DFT results

Calculations on W$_{Mo}$ in 2H-MoS$_{2}$ (2H polytype, at the measured lattice, charge 0, atom: Mo with 6 S at 2.40 to 2.41 Å, 3.2 Å from the defect) with HSE06 ΔSCF on r2SCAN geometries (remark: such values missed their lab check, which had only other elements) yield a core-level Mo 3d binding-energy shift (relative to the perfect crystal) of -0.02 eV.
Calculations on Ge$_{Zr}$ in monoclinic ZrO$_{2}$ (P2$_{1}$/c) (charge +1, spin 1/2, about C1 symmetry, nucleus: O with 3 Zr at 2.14 to 2.21 Å, with the most spin) with DD-PBE0 on HSE06 geometries yield an isotropic ¹⁷O hyperfine coupling a of -44.8 MHz, an axial ¹⁷O hyperfine coupling b (A∥ = a + 2b) of -115 MHz, a quadrupole coupling eQVzz/h of ¹⁷O of -12.1 MHz and a net spin on the atom (in its Voronoi cell) of 0.739 electrons.
With LAK, we obtain for V_O in TaN(001)/a-HfO$_{2}$/TaN(001) with 4.8×10¹⁴ cm⁻² extra O (4-fold Hf-coordinated site in a-HfO$_{2}$, 9.6 Å from the electrode's outermost plane at interface 2, 8.0×10¹³ cm⁻²) (remark: one site in one model; unstable Bader basins) a number of Bader electrons that the electrode gains from the defect of 0.00.
Calculations on interstitial F in a stack of monoclinic HfO2(010) between TiN(001) electrodes with 7.5 more O per nm² (0.6 Å from the electrode's outer plane at interface 1, 9.4×10¹³ per cm²) with DFT-PBEsol (remark: one site in one model) yield a number of Bader electrons that the electrode gains from the defect of -0.87 and a Bader charge of the F atom of -0.77 e.
With DFT (r2SCAN), we obtain for the (22-43)[1-100] symmetric tilt grain boundary in hcp Re (remark: not checked against measurements) a work of cleaving the perfect crystal on the boundary's planes of 7.41 J/m².
With DFT (r2SCAN), we obtain for interstitial H near the interface of orthorhombic Hf0.5Zr0.5O2(100) on amorphous SiO2 (2.7 Å into the amorphous SiO2 from interface 2, bonded to 1 O at charge +1, bonded to 1 Si + 1 Zr at charge -1, Fermi level at the VBM of orthorhombic Hf0.5Zr0.5O2, against H2 molecules) (remark: one site in one model; not checked against measurements) a formation energy (charge 0) of 2.24 eV.
Calculations on polar orthorhombic (Pca21) HfO2 with Ni on 9.38% of the cation sites and compensating vacancies on 4.69% of the O sites (stress-free, one quasi-random Hf29Ni3O61 cell) with r2SCAN+rVV10 yield a mean Born effective charge of Ni of 2.14 e, a mean Born effective charge of Hf of 5.15 e and a mean Born effective charge of O of -2.55 e.
Calculations on the initial uptake of tricarbonyl(1,3-cyclohexadiene)ruthenium with no inhibitor on bare Ru(0001) versus hydroxylated monoclinic ZrO$_{2}$($\bar{1}$11), with 4.5 bridging OH per nm² (10 Pa precursor partial pressure) with transition-state theory on optB88-vdW//r2SCAN+rVV10 (no better than guessing on published processes) (remark: r2SCAN+rVV10 missed its lab check on sticking probabilities; first steps on ideal surfaces, not a film's selectivity; the limits are for a further step that takes 1 s or no time; this approach missed its lab check on selectivity; uptake on Ru(0001) may be too high) yield a lower limit of log10 of the uptake rate on Ru(0001) over that on ZrO2 (150 °C) of 8.4, a lower limit of log10 of the uptake rate on Ru(0001) over that on ZrO2 (250 °C) of 8.2, a lower limit of log10 of the uptake rate on Ru(0001) over that on ZrO2 (350 °C) of 8.0, a upper limit of log10 of the uptake rate on Ru(0001) over that on ZrO2 (150 °C) of 11.0, a upper limit of log10 of the uptake rate on Ru(0001) over that on ZrO2 (250 °C) of 10.0 and a upper limit of log10 of the uptake rate on Ru(0001) over that on ZrO2 (350 °C) of 9.2.
With r2SCAN-D4//ωB97X-D3(BJ), we obtain for the gas-phase ion-pair formation e⁻ + NbO(OH)2 → NbO(OH)⁺ + OH⁻ + e⁻ (remark: not checked against measurements) a thermochemical threshold energy at 0 K of 10.97 eV.
Calculations on gas-phase negative ion formation via e⁻ + HOF → OH + F⁻ with ωB97M-V//ωB97X-D3(BJ) (remark: not checked against measurements) yield a thermochemical threshold energy at 0 K of -1.30 eV.
Calculations on an ordered monolayer of the amine C10H6F17N (R-NH2 → RNH2*, R = 1H,1H,2H,2H-perfluorodecyl) on W(110) (clean surface) (coverage 2.36 molecules nm⁻², 1 per surface cell) with rev-vdW-DF2 (remark: this kind of calculation missed its lab check) yield a monolayer thickness (from the uncoated surface's top atom to the molecules', not counting H) of 10.9 Å.
With HSE06 on r2SCAN geometries, we obtain for a Ga atom (bonded to 4 O; 3.04 Å from the defect) at an O vacancy holding two H (charge +2; as one H on metal and a hydroxyl; the missing O was bonded to 2 Ga and 1 Zn; nearest metals Ga at 1.7 Å, Ga at 1.9 Å, In at 4.0 Å, Ga at 4.0 Å and Zn at 4.2 Å) in InGaZnO$_{4}$ (amorphous, low density, 5.24 g/cm³) (remark: such values missed their lab check; a learned potential made the glass) a quadrupole coupling C_Q of ⁷¹Ga of -33.0 MHz.
Calculations on the reaction O-H* + SiCl4 → O-SiCl3* + HCl (first ligand exchange) on hydroxylated α-cristobalite SiO$_{2}$(101) with 4.9 single silanols per nm² (1.63 nm² surface cell) with transition-state theory on RPBE//r2SCAN+rVV10 (remark: r2SCAN+rVV10 missed its lab check on barriers) yield a log10 of the rate of crossing the barrier in s⁻¹ (from the gas at 1 Torr, per free site, 100 °C) of -18.6, a log10 of the rate of crossing the barrier in s⁻¹ (from the gas at 1 Torr, per free site, 200 °C) of -14.5, a log10 of the rate of crossing the barrier in s⁻¹ (from the gas at 1 Torr, per free site, 300 °C) of -11.8 and a log10 of the rate of crossing the barrier in s⁻¹ (from the gas at 1 Torr, per free site, 400 °C) of -9.9.
Calculations on the gas-phase reaction POCl3 + NH3 → POCl2(NH2) + HCl with ωB97M-V//PBE0-D3(BJ) (remark: not checked against measurements; the barrier from the reactants' complex may be much higher) yield an activation enthalpy at 298 K (one step, from separated reactants) of 100.4 kJ/mol, a Gibbs energy of activation at 298 K and 1 bar (one step, from separated reactants) of 143 kJ/mol, a Gibbs energy of activation at 500 K and 1 bar (one step, from separated reactants) of 172 kJ/mol and a Gibbs energy of activation at 700 K and 1 bar (one step, from separated reactants) of 202 kJ/mol.
With transition-state theory on ωB97M-V//r2SCAN+rVV10, we obtain for the reaction [C2H3O2]* + Hf(OtBu)4 → OtBu* + [C2H3O2]Hf(OtBu)3* (Hf(OtBu)4 = tetrakis(tert-butoxo)hafnium) at a full inhibitor layer of acetic acid (bound by AcOH + OH* → C2H3O2* + H2O; 6.7 per nm²), less one molecule per cell, on amorphous HfO2 with 6.7 OH per nm² (1.19 nm² cell, gas at 10 Pa) (remark: not checked against measurements; crowded by its periodic images; from a constrained structure, not a true saddle; one patch of a glass that a learned potential made; other bonds change too; the product can fall back, so it assumes a further step that takes 1 s; with estimated vibrations) a log10 of the net rate per site in s⁻¹, ignoring competing reactions (150 °C) of -9.5, a log10 of the net rate per site in s⁻¹, ignoring competing reactions (250 °C) of -9.2 and a log10 of the net rate per site in s⁻¹, ignoring competing reactions (350 °C) of -10.5.
Calculations on a C atom (in C4H8O; bonded to 3 H and C) of reacted butanal (turned into C4H10NO (with NH2 from the slab, on Si)) on NH$_{2}$- and NH-covered beta-phase Si$_{3}$N$_{4}$(0001) (6.0 and 6.0 per nm², respectively) (adsorbed at an areal density of 0.67/nm²) with r2SCAN ΔSCF on r2SCAN+rVV10 geometries (remark: not checked against measurements; other products may be lower) yield a core-level C 1s binding-energy shift (relative to C bonded to 3 H and C in gaseous butanal) of -1.19 eV, an initial-state part of the C 1s shift (relative to C bonded to 3 H and C in gaseous butanal) of -0.25 eV and a final-state (screening) part of the C 1s shift (relative to C bonded to 3 H and C in gaseous butanal) of -0.94 eV.
With optB88-vdW//rev-vdW-DF2, we obtain for the decomposition of surface-bound CNH to surface-bound CN and hydrogen adatom on Rh(111) (remark: the same calculation in rev-vdW-DF2 missed its lab check) an activation barrier from the adsorbed reactant of 1.12 eV.
Calculations on a neutral Be atom on Al's site in AlN(10$\bar{1}$0) surface without adsorbates (1.23 nm² surface cell) with RPBE//r2SCAN+rVV10 (remark: r2SCAN+rVV10 missed its lab check; a carrier lies partly on the slab's underside; includes a rearrangement of the surface; may include the trapping of the dopant's carrier) yield a segregation energy from the sixth atomic layer to the second atomic layer (negative if favourable) of -0.40 eV and a segregation energy from the sixth atomic layer to the fourth atomic layer (negative if favourable) of -0.15 eV.
Calculations on HN(CH$_{3}$)$_{2}$* dissociation to N(CH$_{3}$)$_{2}$* + H* over Si-terminated HfSi(210) (lattice constants b < c < a) with harmonic transition-state theory on rev-vdW-DF2 (remark: this method missed its lab check on barriers) yield a log10 of the forward rate constant in s⁻¹ (200 °C) of 4.0, a log10 of the forward rate constant in s⁻¹ (300 °C) of 5.6, a log10 of the forward rate constant in s⁻¹ (400 °C) of 6.8, a log10 of the backward rate constant in s⁻¹ (300 °C, per site at unit coverages) of 7.1 and a log10 of the reaction probability per collision from the gas (300 °C) of 0.0.
Calculations on a C atom (in C4H12N2Zr; bonded to 3 H and N; one of 4 alike) of the adsorbed product of the step O-H* + O-Zr(NMe2)3* → (O)2Zr(NMe2)2* + HNMe2 (earlier: Zr(NMe2)4 binds at O-H and loses NMe2 as HNMe2) on hydroxylated α-Al$_{2}$O$_{3}$(0001) surface with 15.3 bridging OH groups per nm² (adsorbed at an areal density of 0.73/nm²) with HSE06 ΔSCF on r2SCAN+rVV10 geometries (remark: not checked against measurements; the product may have lower forms) yield a core-level C 1s binding-energy shift (relative to C bonded to 3 H and N in gaseous Zr(NMe2)4) of -1.21 eV.
With DFT (r2SCAN), we obtain for the C$_{Si}$–O$_{i}$ center in diamond cubic Si (Fd$\bar{3}$m) (charge 0, Cs symmetry, local vibrational mode: the highest of 5, an asymmetric Si-O-Si stretch) an isotope shift of the harmonic wavenumber (¹⁸O in place of ¹⁶O at the defect's O) of -51.2 cm-1.
Calculations on gaseous RhCp(CO)(PF3) (name: carbonyl(cyclopentadienyl)(trifluorophosphine)rhodium) with ωB97M-V//ωB97X-D3(BJ) yield a Rh 4d share of the extra electron's orbital in the relaxed anion of 36 %, a C 2p share of the extra electron's orbital in the relaxed anion of 33 %, a P 3s share of the extra electron's orbital in the relaxed anion of 9 %, a C 2s share of the extra electron's orbital in the relaxed anion of 6 %, a O 2p share of the extra electron's orbital in the relaxed anion of 4 % and a share of the extra electron's orbital in the relaxed anion that lies outside the free atoms' occupied shells of 6 %.
With PBE0-D3(BJ)//ωB97X-D3(BJ), we obtain for the ionizing collision of an electron with a free LaH molecule yielding La + H⁺ + 2e (remark: not checked against measurements; includes a large, rough spin-orbit shift; an atom's spin-orbit lowering may be too small) a thermochemical threshold energy at 0 K of 16.24 eV.
With HSE06 on r2SCAN+rVV10 geometries, we obtain for polar o-HfO$_{2}$ co-doped on the cation sublattice with La (6.25%) and Mo (3.12%) (stress-free, single Hf$_{29}$La$_{2}$MoO$_{64}$ special quasirandom structure, collective polarization reversal through the nonpolar tetragonal intermediate) (remark: not checked against measurements) a switching barrier of 42.2 meV per formula unit.